crystal & symmetry & system & functional & remark & result \\
\hline
InGa2P3 & P3m1 & ε_biax = +0.8% in the (0001) plane & PBEsol & - & energy relative to the unstrained cell 1.197 meV/atom; mean in-plane stress, positive in tension 1.296 GPa \\
Hf4AlSiC2 & P-6m2 & - & r2SCAN & - & volume 16.0 Å³ per atom \\
In2Al5Sb7 & R3m & - & PBEsol & - & volume 30.7 Å³ per atom \\
SbAlF6 & R-3 & - & optB88-vdW & doubtful: it includes the strain energy of another functional's geometry & formation energy -3.08 eV per atom \\
ZnGa2SnN4 & Pmm2 & - & rMGGAC & - & theoretical band gap 0.43 eV \\
LaLuNb2S8 & I-4 & - & PBEsol & - & formation energy -1.27 eV per atom \\
Ca3LaPd2Zn4 & C2 & - & PBEsol & - & mean distance from Ca to its 15 nearest neighbours 3.349 Å; mean distance from La to its 15 nearest neighbours 3.357 Å \\
NbSi2C3 & P63mc & - & PBEsol & - & volume 11.5 Å³ per atom \\